First-principles data

compound  case  method  remark  shortest bond from adsorbate N to surface Mo [Å]  N-H bond length within the adsorbate [Å]
NH2 adsorbed on Mo(321) precovered with 9.0 C per nm²  1.11 nm² cell  rev-vdW-DF2  the surface itself rearranges; the layer rearranges into a higher form than its reference, and a lower one may exist; the search may have missed a lower arrangement of the layer; may include a further rebuilding of the surface  2.17  1.02